Crystal, Space group, System, Method, Remark, Result
FePt2Pd, Pmmm, -, EAM (force field), without LO-TO splitting, top zone-centre optical mode 215 cm⁻¹
LiFe6Ge3Si, R3m, -2.4% uniaxial strain along [0001], PBE, -, V/N 12.5 Å3/atom
rhombohedral PbMg3S4, "R3m, #160", at 2 GPa, PBE, doubtful, m_h* (harmonic average over directions) 2.109 m_0
trigonal HfMoCAs, "P3m1, #156", -, PBE, -, density of states within about 0.2 eV of the Fermi energy 0.468 states/eV per atom; ⟨v_F⟩ 3.311 10⁵ m/s
K4ZnSbAs, R3m, -, PET-OMAD-S (machine-learned potential), -, heat of formation -0.41 eV atom⁻¹
monoclinic ordered Hf0.5Ti0.5Ge0.5Si1.5, "C2, #5", -, revPBE, doubtful: it includes the strain energy of another functional's geometry, heat of formation -0.44 eV atom⁻¹
tetragonal MnCo, "P4/mmm, #123", -1% biaxial strain in the (110) plane, MEAM (force field), -, E_strained − E_unstrained 1.377 meV atom⁻¹; average of the two in-plane principal stresses (tension taken as positive) -1.966 GPa
monoclinic SnC7, "Cm, #8", -, LDA, -, heat of formation 0.76 eV atom⁻¹
rhombohedral ZrSn3Te8, "R-3m, #166", -, PBEsol, -, B_0 30 GPa
tetragonal BaSr2Sn3O9, "P4/mmm, #123", -, PBE, doubtful: it includes the strain energy of another functional's geometry, heat of formation -2.05 eV atom⁻¹
K2NiF4-type Rb2MgF4, I4/mmm, -, PBE, -, m_e* 0.49 m_0
TeO2Se, P4/mmm, on the lattice of WO2Se, PBE, -, density of states within about 0.2 eV of the Fermi energy 0.697 states/eV per atom; ⟨v_F⟩ 3.251 10⁵ m/s